Computed values

Ba$_{3}$AlS$_{4}$Cl [Pnma]
functional: DFT-r2SCAN
ΔH$_{f}$: -2.30 eV atom⁻¹

NaCl-type ThGe
functional: DFT-r2SCAN
ΔH$_{f}$: -0.92 eV atom⁻¹

double perovskite barium manganese tungstate
functional: DFT-r2SCAN
ΔH$_{f}$: -2.79 eV atom⁻¹

Ag$_{2}$AlBSe$_{4}$ [I$\bar{4}$]
functional: DFT-r2SCAN
ΔH$_{f}$: -0.42 eV atom⁻¹